First-principles data

Lu2Te3 (space group P21/m) / r²SCAN / mean Lu-site bond distance (CN = 6): 3.043 Å
Lu₂ScZrP₄ (space group P2/m, No. 10) / r²SCAN / mean Lu-site bond distance (CN = 6): 2.730 Å
LuSbO4 (space group C2/m) / r²SCAN / mean Lu-site bond distance (CN = 6): 2.233 Å
LuAlCl₆ (space group C2, No. 5) / HSE06+D3 / mean Lu-site bond distance (CN = 6): 2.594 Å
LuWN₃ (space group Pm, No. 6) / PBEsol / mean Lu-site bond distance (CN = 6): 2.275 Å